As dangling bond (back-bonded to two Ga and one Al) near the Al2O3/As-terminated GaAs(001) interface, 1.0 Å into the GaAs from interface 2, the lower As-terminated (001) face of GaAs against Al2O3, total charge 0, reaction: As• + NH3 → As-NH2 + H
functional: r²SCAN + harmonic transition-state theory
remark: one path at one site in one model; the released atom ends up bonded, not free; only H's modes are counted, with one too many at the saddle; no tunnelling; not checked against measurements
hydrogen-to-deuterium isotope effect on the forward reaction rate at 125 °C: 3.2
hydrogen-to-deuterium isotope effect on the forward reaction rate at 400 °C: 1.8
factor by which the reverse reaction is faster with hydrogen than with deuterium at 125 °C: 1.4
factor by which the reverse reaction is faster with hydrogen than with deuterium at 400 °C: 1.2

three-coordinated Si defect (2 × Si, 1 × O neighbors) near the interface of Si(001) with SiO2, 1.2 Å into the Si from interface 1, total charge +1, reaction: Si-H + H on an anion → bare Si + H2
functional: r²SCAN + harmonic transition-state theory
remark: one path at one site in one model; the reactants have a lower arrangement; only H's modes are counted; no tunnelling; the same calculation in HSE06 missed its lab check
hydrogen-to-deuterium isotope effect on the forward reaction rate at 125 °C: 4.8
hydrogen-to-deuterium isotope effect on the forward reaction rate at 400 °C: 2.7

O vacancy in the near-interface region of Al-doped HfO2/SiO2 on Si(001), 0.8 Å into the amorphous SiO2 from interface 2, the first interface of SiO2 with HfO2, total charge 0, reaction: Si-Si + H2 → Si-H + H-Si
functional: r²SCAN + harmonic transition-state theory
remark: one path at one site in one model; may include a change elsewhere in the stack; only H's modes are counted; no tunnelling; not checked against measurements
hydrogen-to-deuterium isotope effect on the forward reaction rate at 125 °C: 2.0
hydrogen-to-deuterium isotope effect on the forward reaction rate at 400 °C: 2.0
factor by which the reverse reaction is faster with hydrogen than with deuterium at 125 °C: 2.9
factor by which the reverse reaction is faster with hydrogen than with deuterium at 400 °C: 2.0

an N dangling bond (backed by two Si and one Ga) near the interface of Si3N4 on the polar faces of Al0.25Ga0.75N, 1.4 Å into the amorphous Si3N4 from interface 1, the metal face, (0001), of Al0.25Ga0.75N against Si3N4, total charge 0, reaction: N-H → bare N + H on a nearby anion
functional: r²SCAN + harmonic transition-state theory
remark: one path at one site in one model; a route with other bond changes is lower; only H's modes are counted; no tunnelling; not checked against measurements
hydrogen-to-deuterium isotope effect on the forward reaction rate at 125 °C: 4.0
hydrogen-to-deuterium isotope effect on the forward reaction rate at 400 °C: 2.4
factor by which the reverse reaction is faster with hydrogen than with deuterium at 125 °C: 3.5
factor by which the reverse reaction is faster with hydrogen than with deuterium at 400 °C: 2.2

V_O near the SiO2/Si0.5Ge0.5(001) interface, Si0.5Ge0.5 strained to Si, 0.9 Å into the Si0.5Ge0.5 from interface 1, total charge 0, reaction: Si-Si + HF → Si-F + H-Si
functional: r²SCAN + harmonic transition-state theory
remark: one path at one site in one model; the reactants have a lower arrangement; only H's modes are counted, with one too many at the saddle; no tunnelling; not checked against measurements
hydrogen-to-deuterium isotope effect on the forward reaction rate at 125 °C: 1.9
hydrogen-to-deuterium isotope effect on the forward reaction rate at 400 °C: 1.4

threefold-coordinated N with a dangling bond (bonded to three Ga) near the Al2SiO5/GaN(0001) interface, 1.1 Å into the GaN from interface 2, the N face, (000-1), of GaN against Al2SiO5, total charge +1, reaction: among the atoms of N-H + H on an anion, a step that breaks N-H and O-H and forms N-H and O-H
functional: r²SCAN + harmonic transition-state theory
remark: one path at one site in one model; a more direct path may be much lower; the reactants have a lower arrangement; only H's modes are counted; no tunnelling; not checked against measurements
hydrogen-to-deuterium isotope effect on the forward reaction rate at 125 °C: 2.8
hydrogen-to-deuterium isotope effect on the forward reaction rate at 400 °C: 1.9

near-interfacial V_O in an amorphous ZrO2/Al2O3 bilayer, both layers amorphous, 0.1 Å into the amorphous Al2O3 from interface 1, total charge +2, reaction: H in the O vacancy + H on a nearby anion → the vacancy + H2
functional: r²SCAN + harmonic transition-state theory
remark: one path at one site in one model; may include a change elsewhere in the stack; only H's modes are counted, with one too many at the saddle; no tunnelling; not checked against measurements
hydrogen-to-deuterium isotope effect on the forward reaction rate at 125 °C: 1.4
hydrogen-to-deuterium isotope effect on the forward reaction rate at 400 °C: 1.2
factor by which the reverse reaction is faster with hydrogen than with deuterium at 125 °C: 1.2

an O vacancy near the interface of SiO2 on relaxed Si0.25Ge0.75(001), 0.1 Å into the Si0.25Ge0.75 from interface 1, total charge +1, reaction: Si-H-Si → Si-Si + H on a nearby anion
functional: r²SCAN + harmonic transition-state theory
remark: one path at one site in one model; only H's modes are counted; no tunnelling; not checked against measurements
hydrogen-to-deuterium isotope effect on the forward reaction rate at 125 °C: 1.9
hydrogen-to-deuterium isotope effect on the forward reaction rate at 400 °C: 1.6